First-principles data

| Compound | Symmetry | System | Theory | Result |
|---|---|---|---|---|
| Na2MgB4 | R-3m | (0001) surface | r2SCAN meta-GGA | surface energy 0.46 J m⁻² |
| AlTe | R-3m | - | HSE06+D3 | magnetic moment 0.00 μB/atom |